HSE06 run on α-Ga2O3, interstitial W atom (remark: a lower state may be missing; an unsure finite-size correction; this method missed its lab check on levels) finished: zero phonon line (electron capture at charge +6) = 2.53 eV, relaxation energy (electron capture at charge +6) = 0.98 eV, mean phonon energy (electron capture at charge +6) = 90 meV, lower bound on the Huang Rhys factor (electron capture at charge +6) = 10.9, classical barrier to nonradiative capture (electron capture at charge +6) = 0.61 eV, emission peak if radiative (electron capture at charge +6) = 1.55 eV
DD-RSH-CAM run on GaAs, Ta replacing Ga finished: zero phonon line (electron capture at charge +1) = 1.01 eV, relaxation energy (electron capture at charge +1) = 0.12 eV, mean phonon energy (electron capture at charge +1) = 26 meV, lower bound on the Huang Rhys factor (electron capture at charge +1) = 4.4, classical barrier to nonradiative capture (electron capture at charge +1) = 1.72 eV, emission peak if radiative (electron capture at charge +1) = 0.89 eV
HSE06 run on 2H-WS2 (space group P63/mmc), Hf on W's site finished: zero phonon line (electron capture at charge -1) = 0.82 eV, relaxation energy (electron capture at charge -1) = 0.02 eV, emission peak if radiative (electron capture at charge -1) = 0.80 eV, emission width at 300 K (electron capture at charge -1) = 0.08 eV
HSE06 run on hexagonal La2O3, Ni replacing La (remark: this method missed its lab check on levels) finished: zero phonon line (hole capture at charge -2) = 3.50 eV, relaxation energy (hole capture at charge -2) = 1.45 eV, mean phonon energy (hole capture at charge -2) = 45 meV, classical barrier to nonradiative capture (hole capture at charge -2) = 0.72 eV, emission peak if radiative (hole capture at charge -2) = 2.05 eV, emission width at 300 K (hole capture at charge -2) = 0.72 eV